crystal	symmetry	method	result
Ta₄GeC₂S	P-6m2	r2SCAN	imaginary part of the interband dielectric function at 3 eV 12; imaginary part of the interband dielectric function at 5 eV 11
LiLaGe (lithium lanthanum germanide)	P-62m	r2SCAN	imaginary part of the interband dielectric function at 0.5 eV 9.7; imaginary part of the interband dielectric function at 0.75 eV 12; imaginary part of the interband dielectric function at 1 eV 8.2; imaginary part of the interband dielectric function at 1.25 eV 11; imaginary part of the interband dielectric function at 1.5 eV 14; imaginary part of the interband dielectric function at 2 eV 26
HfPd₂Zn intermetallic	P4/mmm	r2SCAN	imaginary part of the interband dielectric function at 0.5 eV 80; imaginary part of the interband dielectric function at 0.75 eV 38; imaginary part of the interband dielectric function at 1 eV 26; imaginary part of the interband dielectric function at 1.25 eV 14; imaginary part of the interband dielectric function at 1.5 eV 13; imaginary part of the interband dielectric function at 2 eV 11
CoZnGa intermetallic	Pmmm	r2SCAN	imaginary part of the interband dielectric function at 3 eV 10; imaginary part of the interband dielectric function at 5 eV 10
SrNi₆As₂ (strontium nickel arsenide)	P4/mmm	r2SCAN	imaginary part of the interband dielectric function at 3 eV 8.7; imaginary part of the interband dielectric function at 5 eV 6.1
Ca₂Rh₅InAs₂ (calcium rhodium indium arsenide)	P4/mbm	r2SCAN	imaginary part of the interband dielectric function at 0.5 eV 43; imaginary part of the interband dielectric function at 0.75 eV 34; imaginary part of the interband dielectric function at 1 eV 29; imaginary part of the interband dielectric function at 1.25 eV 24; imaginary part of the interband dielectric function at 1.5 eV 24; imaginary part of the interband dielectric function at 2 eV 19
FePd₄Cu₅ intermetallic	P4/mmm	r2SCAN	imaginary part of the interband dielectric function at 0.5 eV 47; imaginary part of the interband dielectric function at 0.75 eV 51; imaginary part of the interband dielectric function at 1 eV 37; imaginary part of the interband dielectric function at 1.25 eV 35; imaginary part of the interband dielectric function at 1.5 eV 30; imaginary part of the interband dielectric function at 2 eV 21
Pd₂Au₅Zn₅ intermetallic	C2/m	r2SCAN	imaginary part of the interband dielectric function at 0.5 eV 121; imaginary part of the interband dielectric function at 0.75 eV 61; imaginary part of the interband dielectric function at 1 eV 38; imaginary part of the interband dielectric function at 1.25 eV 19; imaginary part of the interband dielectric function at 1.5 eV 12; imaginary part of the interband dielectric function at 2 eV 7.1
YHf₂NiCu₂Al₃	Amm2	r2SCAN	imaginary part of the interband dielectric function at 3 eV 13; imaginary part of the interband dielectric function at 5 eV 8.1
Ca₃Pt₇Zn₂ intermetallic	R-3m	r2SCAN	imaginary part of the interband dielectric function at 3 eV 11; imaginary part of the interband dielectric function at 5 eV 4.9
Ni₅AlTe₂ (nickel aluminum telluride)	I4/mmm	r²SCAN+rVV10	imaginary part of the interband dielectric function at 0.5 eV 36; imaginary part of the interband dielectric function at 0.75 eV 39; imaginary part of the interband dielectric function at 1 eV 25; imaginary part of the interband dielectric function at 1.25 eV 31; imaginary part of the interband dielectric function at 1.5 eV 37; imaginary part of the interband dielectric function at 2 eV 23
Y2Cu2Ga	C2/c	r2SCAN	imaginary part of the interband dielectric function at 3 eV 6.4; imaginary part of the interband dielectric function at 5 eV 7.7
Ba2SrSnO	Imma	r²SCAN+rVV10	imaginary part of the interband dielectric function at 3 eV 8.8; imaginary part of the interband dielectric function at 5 eV 5.7
Zr₃Mn₂Ga intermetallic	P4/mmm	r2SCAN	imaginary part of the interband dielectric function at 0.5 eV 59; imaginary part of the interband dielectric function at 0.75 eV 46; imaginary part of the interband dielectric function at 1 eV 40; imaginary part of the interband dielectric function at 1.25 eV 34; imaginary part of the interband dielectric function at 1.5 eV 39; imaginary part of the interband dielectric function at 2 eV 25
WCrCo₂ intermetallic	P4/mmm	r2SCAN	imaginary part of the interband dielectric function at 0.5 eV 48; imaginary part of the interband dielectric function at 0.75 eV 54; imaginary part of the interband dielectric function at 1 eV 49; imaginary part of the interband dielectric function at 1.25 eV 53; imaginary part of the interband dielectric function at 1.5 eV 48; imaginary part of the interband dielectric function at 2 eV 40
Nb₅Ge₂Sb	I4/mcm	r2SCAN	imaginary part of the interband dielectric function at 3 eV 13; imaginary part of the interband dielectric function at 5 eV 12